MgTi5Ir6 in Immm / DFT (r2SCAN) / unscreened Drude plasma frequency ħω_p: 4.42 eV / smallest eigenvalue of the unscreened plasma frequency tensor: 3.01 eV / energy of the lowest plasmon mode: 13.42 eV / percentage of solar radiation absorbed by an opaque slab: 43 % / VLT (10 nm film): 14 % / spectral width of the hyperbolic regime: 0.28 eV
ScWTcOs in F-43m / DFT (r2SCAN) / unscreened Drude plasma frequency ħω_p: 3.26 eV / energy of the lowest plasmon mode: 15.87 eV / percentage of solar radiation absorbed by an opaque slab: 42 % / VLT (10 nm film): 9 % / average interband contribution to Im(ε) in the 800–2500 nm range: 30
Ni9Ga2Te in P4/mmm / DFT (r2SCAN) / unscreened Drude plasma frequency ħω_p: 2.59 eV / smallest eigenvalue of the unscreened plasma frequency tensor: 1.49 eV / energy of the lowest plasmon mode: 17.63 eV / localised surface plasmon Q factor (−ε1/ε2) for 633 nm light: 0.48 / percentage of solar radiation absorbed by an opaque slab: 35 % / VLT (10 nm film): 21 %
monoclinic Sc6PSe3S2 in C2/m / DFT (r2SCAN) / unscreened Drude plasma frequency ħω_p: 3.35 eV / smallest eigenvalue of the unscreened plasma frequency tensor: 2.45 eV / energy of the lowest plasmon mode: 11.05 eV / localised surface plasmon Q factor (−ε1/ε2) for 633 nm light: 0.57 / percentage of solar radiation absorbed by an opaque slab: 49 % / VLT (10 nm film): 69 %
Hf2Zr2Pd in C2/m / DFT (r2SCAN) / unscreened Drude plasma frequency ħω_p: 3.86 eV / smallest eigenvalue of the unscreened plasma frequency tensor: 3.41 eV / energy of the lowest plasmon mode: 15.89 eV / localised surface plasmon Q factor (−ε1/ε2) for 633 nm light: 0.30 / percentage of solar radiation absorbed by an opaque slab: 37 % / VLT (10 nm film): 25 %
rhombohedral Sc3Hf4TiN8 in R-3m / DFT (r2SCAN) / unscreened Drude plasma frequency ħω_p: 5.91 eV / smallest eigenvalue of the unscreened plasma frequency tensor: 5.70 eV / energy of the lowest plasmon mode: 2.62 eV / energy width of the transparent range above the plasmon: 0.08 eV / localised surface plasmon Q factor (−ε1/ε2) for 633 nm light: 4.3 / percentage of solar radiation absorbed by an opaque slab: 26 %
tetragonal BaPt3Si in P4mm / DFT (r2SCAN) / unscreened Drude plasma frequency ħω_p: 3.37 eV / localised surface plasmon Q factor (−ε1/ε2) for 633 nm light: 0.02 / percentage of solar radiation absorbed by an opaque slab: 44 % / VLT (10 nm film): 24 % / average interband contribution to Im(ε) in the 800–2500 nm range: 33
Sc5HfN6 in C2/m / DFT (r2SCAN) / unscreened Drude plasma frequency ħω_p: 4.32 eV / smallest eigenvalue of the unscreened plasma frequency tensor: 4.26 eV / energy of the lowest plasmon mode: 1.56 eV / energy width of the transparent range above the plasmon: 0.99 eV / percentage of solar radiation absorbed by an opaque slab: 57 % / VLT (10 nm film): 90 %
orthorhombic LaTh3Bi4 in Cmmm / r2SCAN+rVV10 / unscreened Drude plasma frequency ħω_p: 3.98 eV / energy of the lowest plasmon mode: 1.13 eV / energy width of the transparent range above the plasmon: 0.00 eV / percentage of solar radiation absorbed by an opaque slab: 59 % / VLT (10 nm film): 42 % / spectral width of the hyperbolic regime: 0.00 eV
trigonal Mg6Rh2Au in P-3m1 / DFT (r2SCAN) / unscreened Drude plasma frequency ħω_p: 5.28 eV / smallest eigenvalue of the unscreened plasma frequency tensor: 4.97 eV / energy of the lowest plasmon mode: 12.25 eV / localised surface plasmon Q factor (−ε1/ε2) for 633 nm light: 0.22 / percentage of solar radiation absorbed by an opaque slab: 34 % / VLT (10 nm film): 29 %
orthorhombic AgAuZn3 in Pnma / DFT (r2SCAN) / unscreened Drude plasma frequency ħω_p: 6.68 eV / smallest eigenvalue of the unscreened plasma frequency tensor: 6.19 eV / energy of the lowest plasmon mode: 10.31 eV / localised surface plasmon Q factor (−ε1/ε2) for 633 nm light: 1.2 / percentage of solar radiation absorbed by an opaque slab: 21 % / VLT (10 nm film): 23 %
hexagonal CoTe2 in P6_3mc / r2SCAN+rVV10 / unscreened Drude plasma frequency ħω_p: 3.94 eV / smallest eigenvalue of the unscreened plasma frequency tensor: 2.24 eV / energy of the lowest plasmon mode: 18.69 eV / percentage of solar radiation absorbed by an opaque slab: 47 % / VLT (10 nm film): 28 % / spectral width of the hyperbolic regime: 0.00 eV
tetragonal Hf2TaRu5Si2 in P4/mbm / DFT (r2SCAN) / unscreened Drude plasma frequency ħω_p: 2.85 eV / smallest eigenvalue of the unscreened plasma frequency tensor: 0.56 eV / energy of the lowest plasmon mode: 22.11 eV / percentage of solar radiation absorbed by an opaque slab: 49 % / VLT (10 nm film): 15 % / spectral width of the hyperbolic regime: 0.52 eV
cubic Ag2Bi in Fd-3m / DFT (r2SCAN) / unscreened Drude plasma frequency ħω_p: 5.42 eV / energy of the lowest plasmon mode: 11.71 eV / localised surface plasmon Q factor (−ε1/ε2) for 633 nm light: 0.29 / percentage of solar radiation absorbed by an opaque slab: 35 % / VLT (10 nm film): 17 % / average interband contribution to Im(ε) in the 800–2500 nm range: 33
orthorhombic La3SiSb in Cmmm / r2SCAN+rVV10 / unscreened Drude plasma frequency ħω_p: 1.78 eV / smallest eigenvalue of the unscreened plasma frequency tensor: 1.08 eV / energy of the lowest plasmon mode: 13.20 eV / percentage of solar radiation absorbed by an opaque slab: 51 % / VLT (10 nm film): 26 % / spectral width of the hyperbolic regime: 0.00 eV
Ni2PtCu in I-4m2 / DFT (r2SCAN) / unscreened Drude plasma frequency ħω_p: 5.62 eV / smallest eigenvalue of the unscreened plasma frequency tensor: 5.27 eV / localised surface plasmon Q factor (−ε1/ε2) for 633 nm light: 0.61 / percentage of solar radiation absorbed by an opaque slab: 29 % / VLT (10 nm film): 21 % / spectral width of the hyperbolic regime: 0.00 eV